According to DFT (PBEsol), the (010) surface of La2PtGa (P21/m) (8.6 Å film) has a specific surface energy of 1.0 J/m^2.
According to PBEsol+D3(BJ), the (001) surface of rock-salt KBr (Fm-3m) (19.7 Å film) has an ionization potential of 5.7 eV. In the lab, KBr (Fm-3m) shows an ionisation energy of 8.37 eV (photoelectric threshold).
At the DFT (r2SCAN) level, the (100) facet of stannite Cu2CdGeSe4 (8.6 Å thin film) shows a mean nearest-neighbor separation of 2.360 angstrom, a slab thickness between the outermost nuclei of 8.786 angstrom and a closest atom–atom distance of 2.247 angstrom.
At the AM05 level, La5Zn2Sn (I4/mcm) shows a DOS within ~0.4 eV of E_F of 1.273 states/eV per atom.
At the mBEEF level, the (010) facet of Ta2Mo2C3 (C2/m) (7.7 Å thin film) (remark: doubtful: it includes the strain energy of another functional's geometry) shows a specific surface energy of 3.0 J/m^2.
According to OFR2, beryllium at the tin position in Cu3Au-type Pt3Sn (1 of 8 replaced) (remark: doubtful: it includes the strain energy of another functional's geometry) has a substitution energy of 0.5 eV.
According to DFT (PBEsol), the (10-11) facet of Ta10Ge7 (P-31m) (8.4 Å thin film) has a DOS within ~0.2 eV of E_F of 0.525 states/eV per atom.
At the DFT (PBEsol) level, SrMgAl2Si2 (P-3m1) shows a volume of 20 Å3/atom.
At the DFT (r2SCAN) level, the (110) facet of CaY8 (I4/mmm) (15.0 Å thin film) shows a mean nearest-neighbor separation of 3.477 angstrom, a slab thickness between the outermost nuclei of 12.61 angstrom and a closest atom–atom distance of 3.402 angstrom.
At the DFT (r2SCAN) level, the (11-20) facet of CoNiCuAl2 (P3m1) (5.9 Å thin film) shows a work function φ of 4.7 eV.
At the PET-OMAD-S (machine-learned potential) level, the (110) facet of Ti3RuPd4 (P4/mmm) (6.7 Å thin film) shows a specific surface energy of 1.8 J/m^2.
At the optB86b-vdW level, mercury at the zinc position (next to 12 Zn) in VZn7 (Fm-3m) (1 of 28 replaced) (remark: doubtful: it includes the strain energy of another functional's geometry) shows a substitution energy of 0.6 eV.
At the SCAN+rVV10 level, a neutral native arsenic interstitial in BaSbAsO6 (P312) (simulation box of 27 atoms) shows a calculated widest band gap in the vicinity of the Fermi level of 2.542 eV and a calculated ε(lowest unoccupied) − ε(highest occupied) of 0.000 eV.
According to hybrid DFT (HSE06), a neutral missing copper atom (site 3 of 3) in Ni4Cu3Al (Pmm2) (simulation box of 32 atoms) has a DOS within ~0.4 eV of E_F of 0.477 states/eV per atom.
At the HISS level, CaYAsS (R3m) (remark: doubtful) shows a CBM effective mass of 0.30 m_0.
At the hybrid DFT (HSE06) level, silicon at the carbon position in RbC2O2 (P-1) (1 of 12 replaced) (remark: doubtful: it includes the strain energy of another functional's geometry) shows a substitution energy of 0.1 eV.